When the Cu_Zn defect (site 2 of 5) in HgZn₅SeTe₅ (P3m1) (1 in 15) is calculated with SevenNet-l3i5 (machine-learned potential), the substitutional energy is 1.0 eV. We ran PBE+D3(BJ) on the neutral Bi_Te defect in Bi₄Te₂Se (R3̄m) (28-atom cell) and found that its calculated widest gap in the density of states around EF is 0.205 eV and its calculated HOMO-LUMO gap is 0.000 eV. We ran GGA-PBEsol on the C_N defect (next to 2 Ga, 2 Sc and 2 Y) in Sc₂YGaN₄ (Pmmm) (1 in 16) and found that its cell parameter a is 3.186 Å, its unit-cell parameter b is 4.670 Å, its c is 6.280 Å, its average of the 6 shortest interatomic distances from the doping site is 2.283 Å and its ΔV_atom/V_atom is 0.687 %. When ScInAl2N4 (Pm) is calculated with GGA-PBE, the theoretical density is 4.399 g/cm^3, the mean NN distance is 1.957 Å, the cell parameter a is 5.201 Å, the unit-cell parameter b is 3.314 Å, the c is 5.908 Å and the lattice parameter β (conventional cell) is 90.16 °. When a freestanding sheet of Pt₃S₃Te₂Se is calculated with PET-OMAD-S (machine-learned potential), the ΔHf is -0.3 eV/atom. We ran GGA-PBEsol on a neutral Hf vacancy (site 1 of 2) in Hf3ZrO8 (Pmm2) (24-atom cell) and found that its calculated HOMO-LUMO gap is 0.000 eV. When ordered Sc₀.₅In₀.₅N (Pmm2) is calculated with PET-OMat-S+D3(BJ) (machine-learned potential), the ΔHf is -1.0 eV/atom. We ran MS2 on HfZr₂N₃ (P3̄m1) (remark: doubtful: it includes the strain energy of another functional's geometry) and found that its ΔHf is -1.9 eV/atom. We ran r²SCAN on a freestanding sheet of BiIr₂NbS₈ and found that its cell parameter a is 3.577 Å, its unit-cell parameter b is 12.08 Å and its out-of-plane distance between the outermost atoms is 3.195 Å. When the (001) surface of titanium orthosilicate (P2/c) (8.9 Å film) is calculated with GGA-PBE (remark: doubtful: it includes the strain energy of another functional's geometry), the E_surf is 1.1 J/m². We ran LDA on a neutral Ti vacancy (site 1 of 2) in ZrTi2H3 (Ama2) (24-atom cell, from the pure elements) (remark: doubtful: it includes the strain energy of another functional's geometry) and found that its E_f is 2.8 eV. When the neutral Nᵢ defect in WC-type niobium(III) nitride (36-atom cell, Nb-rich) is calculated with LDA, the E_f is 7.0 eV. When the (010) surface of ZrTi7N4 (Amm2) (3.5 Å film) is calculated with GGA-PBE, the mean NN distance is 2.030 Å, the slab thickness between the outermost nuclei is 2.583 Å and the min. internuclear distance is 1.997 Å. We ran PBE+D3(BJ) on a sheet of WMoSe4 (Pmma) (2 layers) and found that its hole effective mass (harmonic mean over directions) is 1.270 m₀. When the (112̄0) surface of ScTaC₂ (R3̄m) (6.3 Å film) is calculated with GGA-PBE, the calculated energy band gap is 0.0 eV. We ran MACE-MPA-0 (machine-learned potential) on lutetium orthotantalate (I4₁/amd) and found that its elastic stiffness c11 is 237.6 GPa, its elastic stiffness c12 is 101.2 GPa, its elastic stiffness c13 is 88.59 GPa, its elastic stiffness c33 is 249.7 GPa, its elastic stiffness c44 is -83.21 GPa and its max. Γ phonon freq. (computed cell) is 900.8 cm-1. We ran GGA-PBEsol on the neutral V_Ge defect (site 3 of 3) in Ge₇SeTe₆ (R3) (28-atom cell, from the pure elements) and found that its E_f is 0.3 eV. When the neutral Se_Pb defect in ordered PbS₀.₅Se₀.₅ (R3̄m) (28-atom cell, from the pure elements) is calculated with WC (remark: doubtful: it includes the strain energy of another functional's geometry), the E_f is 2.0 eV. We ran GGA-PBEsol on a (101̄0)-oriented slab of BaMg₂ (about 11 Å thick, with In for the outermost Mg) and found that its vacuum work function is 2.5 eV. We ran r²SCAN+rVV10 on Pb substituting for Al (site 2 of 3) in GaAlP2 (P3m1) (1 in 9) (remark: doubtful) and found that its net μ_spin per cell is 0.125 μB and its maximum local spin moment is 0.014 μB. We ran SevenNet-0 (machine-learned potential) on the (101̄1) surface of CaZn₂Sb₂ (P3̄m1) (6.9 Å film) and found that its E_surf is 0.3 J/m². We ran r²SCAN on the Pb_Al defect in W₂AlGaB₂ (C2) (1 in 5) and found that its density of states N(E) averaged over approximately EF ± 0.4 eV is 0.216 states/eV per atom. When a neutral O vacancy in Li8CeO6 (R-3) (30-atom cell) is calculated with GGA-PBEsol (remark: doubtful), the net μ_spin per cell is 0.278 μB and the maximum local spin moment is 0.207 μB. When the neutral V_S defect (site 2 of 3) in NbWS₃Se (P3m1) (24-atom cell, from the pure elements) is calculated with LDA (remark: doubtful: it includes the strain energy of another functional's geometry), the E_f is 4.2 eV.